Computed values

[harmonic transition-state theory on optB88-vdW//rev-vdW-DF2] elementary step Sc(C₂H₅)Cl₂* → Sc(C₂H₄)Cl₂* + H* at the Al/Sc-terminated (111) surface of Al₃Sc (remark: the same calculation in rev-vdW-DF2 missed its lab check on barriers; the barrier may be too low, as DFT didn't follow the whole path): log10 kf(200 °C) in s⁻¹ = 5.8, log10 kf(300 °C) in s⁻¹ = 7.1, log10 kf(400 °C) in s⁻¹ = 8.1, log10 kb (s⁻¹ per site, unit coverages) at 300 °C = 8.4
[CCSD(T)//ωB97X-D3(BJ)] O⁻ production by DEA to gas-phase CCl₃O with CCl₃ as the neutral fragment, parent molecule: trichloromethoxy radical (remark: not checked against measurements): minimum energy thermochemically required for the reaction at 0 K = 2.19 eV
[r²SCAN ΔSCF] amorphous SiO₂ film with Mo(110) top and bottom electrodes and 1.8 × 10¹⁴ cm⁻² of extra oxygen, O atom (bonded to 3 Mo at 2.00 to 2.10 Å; 1.2 Å outside the electrode's outer plane) in a stack (remark: atoms' shifts narrowly missed their lab check; one small model of the interface; the stack has a lower, rebuilt form; the shift's zero is unsure by a few tenths of an eV): EB − ⟨EB⟩ for O 1s (average taken in amorphous SiO₂, 3–5.5 Å from the metal) = -2.21 eV
[r²SCAN-D4//ωB97X-D3(BJ)] gas-phase dissociative ionization e⁻ + Si(NMe2)2(OEt) → Si(NMe2)(OEt)⁺ + NMe2 + 2 e⁻ (remark: not checked against measurements): minimum energy thermochemically required for the reaction at 0 K = 9.58 eV
[r²SCAN+rVV10] pristine Ru(0001), reaction Ru(EtCp)(NC4H4) → C11H12NRu* + H* (by C-H scission; Ru(EtCp)(NC4H4) = (ethylcyclopentadienyl)(pyrrolyl)ruthenium), cell footprint 1.01 nm² (remark: crowded by its periodic images): partial charge of the reacting Ru atom at the transition state from Bader analysis = 0.07 e, partial charge of the reacting C atom at the transition state from Bader analysis = -0.24 e, partial charge of the reacting H atom at the transition state from Bader analysis = -0.01 e
[r²SCAN on r²SCAN+rVV10 geometries] gaseous (diethylamino)trimethylsilane (SiMe3(NEt2)), Si atom (bonded to N and 3 C), molecule in isolation: Si Bader charge (ground state) = 2.88 e, Bader charge on Si in the core-hole state, including the charge of the hole = 2.22 e
[scalar-relativistic CCSD(T)] Ga–Y pair (neutral atoms, isolated), pair energy minus the sum of the isolated-atom energies, lowest state found (remark: not checked against measurements): interaction energy at a separation of 0.4 Å = 3662.2 eV, interaction energy at a separation of 0.45 Å = 2607.2 eV, interaction energy at a separation of 0.5 Å = 1914.8 eV, interaction energy at a separation of 0.6 Å = 1066.3 eV, interaction energy at a separation of 0.7 Å = 587.5 eV, interaction energy at a separation of 0.8 Å = 345.9 eV
[RPBE on r²SCAN geometries] Pt (space group Fm-3m, #225), Ru substituting for Pt at an intrinsic stacking fault (ISF) on (111) (remark: not checked against measurements; this method finds another magnetic state): segregation energy at the site closest to the fault plane (negative = bound) = 0.017 eV, ΔE_seg (most favorable site near the fault, negative = segregation favored) = -0.027 eV
[r²SCAN+rVV10 on rev-vdW-DF2 geometries] clean molybdenum (110) surface, ordered monolayer of the alkyne C6H10 (R-C≡CH → RCC* + ½ H2, R = butyl), 1-molecule cell, 4.77 molecules/nm² (remark: not checked against measurements): average reaction energy per adsorbate (uncoated surface and gas as reference, negative = favourable) = -3.88 eV, work function of the unfunctionalized surface = 4.76 eV
[scalar-relativistic CCSD(T)] Co–Pt pair (neutral atoms, isolated), pair energy minus the sum of the isolated-atom energies, lowest state found (remark: not checked against measurements; lacks spin-orbit coupling, which matters here; less sure, as one determinant describes the pair poorly): interaction energy at a separation of 1.5 Å = 11.78 eV, interaction energy at a separation of 1.6 Å = 6.028 eV, interaction energy at a separation of 1.8 Å = 0.303 eV, interaction energy at a separation of 2 Å = -1.953 eV
[DFT (r2SCAN)] amorphous In-Zn-O with In:Zn = 1:3, Zn atom (bonded to 4 O; 2.25 Å from the defect) at an O vacancy (charge +2; the missing O was bonded to 1 In and 3 Zn; nearest metals In at 2.1 Å, Zn at 2.3 Å, Zn at 2.7 Å, Zn at 3.1 Å and Zn at 3.2 Å) (remark: not checked against measurements; a learned potential made the glass; without the cell's charged background, about 0.2 eV higher per unit of positive charge; with the core hole its sign may differ): Zn 1s binding energy shift without final-state effects, relative to the Zn average in the defect-free film = 0.78 eV, initial-state Zn 1s core-level binding energy shift relative to the same atom in the defect-free structure = 0.44 eV
[RPBE//rev-vdW-DF2] adsorbed IrF₆ on Ir(211) (remark: the same calculation in rev-vdW-DF2 missed its lab check on binding energies; some starts fell apart, so it may be short-lived): harmonic ΔG_ads at 200 °C, 10 Pa = -0.51 eV, harmonic ΔG_ads at 300 °C, 10 Pa = -0.26 eV, harmonic ΔG_ads at 400 °C, 10 Pa = -0.01 eV
[PBE0-D3(BJ)//ωB97X-D3(BJ)] gaseous BFI2, name: fluorodiiodoborane: vertical IE = 9.46 eV
[r²SCAN+rVV10] one Co atom on free-standing pristine monolayer 1T-PtSe2, at the transition state for passing through: normal distance to the central plane of the 2D layer = 0.00 Å, q_Bader(Co) = 0.71 e, Hirshfeld moment on Co = 2.10 μ_B, net spin moment = 3 μ_B, shortest Co-Se distance = 2.27 Å, shortest Co-Pt distance = 2.30 Å
[DD-RSH-CAM] ordered Ga₀.₁₂₅Al₀.₈₇₅N (space group Cm, #8), Ru at an interstitial site, alloy with an ordered atomic arrangement (remark: a lower state may be missing; this method missed its lab check): most positive stable charge = 3 e, lowest stable charge state = -2 e
[optB88-vdW//rev-vdW-DF2] CH₂CCCCH₂_ads → CH₂CC_ads + CH₂C_ads on ScSi(010) (Sc/Si-term., c < a < b) (remark: not checked against measurements): ΔrE for separately adsorbed species = 0.31 eV
[ωB97X-D3(BJ)] transition state of the gas-phase reaction RuCp2 + Si(NH2)4 → Ru(NHSi(NH2)3)Cp + CpH, singlet path; second reactant: a molecular model of an amino group; surface modeled: silicon nitride (remark: another of the model's groups binds in the highest saddle, which may lie too low): length of the forming H–C bond = 1.32 Å, MBO of the forming H–C bond = 0.60
[r²SCAN+rVV10] rutile-type TiO₂(110) slab with 3.5 HCl per nm² adsorbed on its originally bare surface, simulation cell with a 1.15 nm² cross-section parallel to the surface (remark: a rebuilt layer, which a real surface needn't reach; sensitive to the slab's thickness): Ev of the slab's upper half relative to E_vac = -7.93 eV, vacuum-referenced CBM projected on the upper half of the slab = -5.59 eV
[DFT (r2SCAN)] amorphous multicomponent oxide with In, Ga and Zn cations in a mole ratio of 2:1:2, In atom (with a share of the trapped electrons; neighbours O at 2.14, 2.28 and 2.50 Å; nearest metal Zn at 2.94 Å; 2.51 Å from the defect) at an O vacancy holding one H (charge -1; as H on metal; the missing O was bonded to 1 In, 1 Ga and 1 Zn; nearest metals Ga at 1.8 Å, Zn at 2.0 Å, In at 2.5 Å, Zn at 3.0 Å and Zn at 3.3 Å) (remark: not checked against measurements; a learned potential made the glass; it may ionize in a larger cell; metals trap two of the electrons, and in HSE06 such forms are almost never as stable as charge +1; includes a lasting rearrangement of the glass; without the cell's charged background, about 0.2 eV higher per unit of positive charge; with the core hole its sign may differ): In 1s binding energy shift without final-state effects, relative to the In average in the defect-free film = 0.20 eV, initial-state In 1s core-level binding energy shift relative to the same atom in the defect-free structure = 0.46 eV
[DFT (r2SCAN)] alpha-Al2O3 (space group R-3c), C on Al's site next to interstitial O, charge +2, C1 symmetry, local vibrational mode: the highest of 5: KE(defect C)/KE(mode) = 0.72, fractional contribution to the kinetic energy of the mode from one oxygen atom located 1.37 Å from the defect carbon = 0.13, fractional contribution to the kinetic energy of the mode from one oxygen atom located 1.40 Å from the defect carbon = 0.04, KE(defect O)/KE(mode) = 0.02, vibration angle of the defect's C atom with respect to the c-axis = 53 degrees
[r²SCAN on r²SCAN+rVV10 geometries] As-doped 2H-MoSe₂ (P63/mmc) with 2.08% of Se sites substituted (6.7×10²⁰ cm⁻³), non-SOC calculation, bulk layered phase, ordered array of charge-neutral dopants, undoped lattice constants from r2SCAN+rVV10 (remark: not checked against measurements): band velocity renormalization v/v_undoped at the Fermi surface (corrected for Brillouin-zone folding) = 0.96, band-unfolding weight on the Fermi surface = 78 %, As-derived fraction of the band at the Fermi level EF = 4.1 %, contribution of the replaced host atom to the band at the Fermi surface before doping = 0.5 %
[r²SCAN-D4//ωB97X-D3(BJ)] gas-phase dissociative ionization e⁻ + Ti(CF3)(OMe)3 → Ti(OMe)3⁺ + CF3 + 2 e⁻ (remark: not checked against measurements): minimum energy thermochemically required for the reaction at 0 K = 9.06 eV
[PBEsol on r²SCAN geometries] strontium interstitial in amorphous SiO₂, midgap Fermi level (remark: not checked against measurements; a learned potential made the glass): preferred charge state = 2 e
[hybrid DFT (HSE06)] zinc-blende GaAs (space group F-43m), H on As's site, charge +2, H relaxed off the site: minimum hydrogen–gallium separation within the combined coordination environment of H and its starting site = 1.61 Å, d(H–Ga) for the 2nd–4th closest Ga neighboring H or its starting site = 3.24 Å
[DFT (r2SCAN)] amorphous In-Ga-Zn oxide (In:Ga:Zn = 2:1:1), O atom (bonded to 3 In and 1 Zn; 2.71 Å from the defect) at interstitial H (charge -1; as a hydroxyl; nearest metals In at 2.6 Å, Zn at 2.6 Å, In at 2.6 Å, In at 2.6 Å and Zn at 2.7 Å) (remark: such values missed their lab check; a learned potential made the glass; it may ionize in a larger cell; metals trap two of the electrons, and in HSE06 such forms are almost never as stable as charge +1): ¹⁷O quadrupole coupling constant (C_Q) = 2.61 MHz, quadrupolar asymmetry = 0.73
[ωB97M-V//ωB97X-D3(BJ)] reaction NiPr₂(g) + e⁻ → CH₃CHNCH(CH₃)₂(g) + CH₃⁺(g) + 2e⁻, parent molecule: diisopropylaminyl radical (remark: not checked against measurements): minimum energy thermochemically required for the reaction at 0 K = 10.53 eV
[DFT (r2SCAN)] cobalt-doped Hf₀.₅Zr₀.₅O₂ in the polar Pca2_1 phase, Co on 6.25% of cation sites with compensating V_O on 3.12% of O sites, stress-free, single Hf₁₅Zr₁₅Co₂O₆₂ special quasirandom structure, collective polarization reversal through the nonpolar tetragonal intermediate (remark: not checked against measurements; the tetragonal structure is distorted): switching barrier Eb = 35.5 meV per formula unit, ΔE between final and initial polarization states, E_final − E_initial, with dopants kept on their original sites = 4.5 meV per formula unit, ½ΔP on switching, c-axis component = 44.4 μC cm⁻²
[HSE06 on r²SCAN geometries] a-InGaZnO₄ at a low density of 4.75 g/cm³, O atom (bonded to 2 In and 1 Zn; 2.98 Å from the defect) at an O vacancy holding one H (charge -1; as H on metal; the missing O was bonded to 2 In, 1 Ga and 1 Zn; nearest metals Zn at 2.1 Å, Ga at 2.2 Å, In at 2.6 Å, Ga at 3.2 Å and In at 3.2 Å) (remark: such values missed their lab check; a learned potential made the glass; it may ionize in a larger cell; metals trap two of the electrons, and in HSE06 such forms are almost never as stable as charge +1; includes a lasting rearrangement of the glass): ¹⁷O quadrupole coupling constant (C_Q) = 6.09 MHz
[PBE0-D3(BJ)] gas-phase reaction SiMe3(NEt2) + NH3 → SiMe3(NH2) + HNEt2: transition-state imaginary wavenumber (magnitude) = 1021 cm^-1, breaking N-H bond length in the transition state = 1.383 Å, breaking Si-N bond length in the transition state = 1.921 Å, interatomic distance between nitrogen and hydrogen in the transition state, for the bond that forms = 1.194 Å, interatomic distance between silicon and nitrogen in the transition state, for the bond that forms = 2.119 Å
[r²SCAN on r²SCAN+rVV10 geometries] bare Rh(111) surface, Cl atom (in ClMoO2; bonded to Mo) of the adsorbed product of the step MoO2Cl2 → MoO2Cl* + Cl*, adsorbed at an areal density of 1.01/nm² (remark: the product may have lower forms): Cl Bader charge (ground state) = -0.51 e, Bader charge on Cl in the core-hole state, including the charge of the hole = 0.04 e, gain in QTAIM electron population of the adsorbate due to the core hole (exaggerates the charge transfer) = 0.73
[ωB97M-V//ωB97X-D3(BJ)] bond cleavage in isolated GaH(OH)₂⁻ giving GaH(OH)⁻ + OH (remark: not checked against measurements): energy change on dissociation at 0 K = 3.22 eV
[harmonic transition-state theory on RPBE//rev-vdW-DF2] elementary step AlCl₃F* → AlCl₃* + F* at the Al/Ir-terminated (110) surface of IrAl (remark: a lower path, on which other bonds change too, may exist; only an estimate, as no saddle converged): log10 kf(200 °C) in s⁻¹ = 0.7, log10 kf(300 °C) in s⁻¹ = 2.8, log10 kf(400 °C) in s⁻¹ = 4.3, log10 kb (s⁻¹ per site, unit coverages) at 300 °C = 3.8